Simulation summary

Crystal	Symmetry	Functional	Average volume per atom [Å^3/atom]
Sc2SiCl2	P-3m1	r²SCAN+rVV10	22.1
Ra$_2$CuCd	Cmcm	r²SCAN	39.9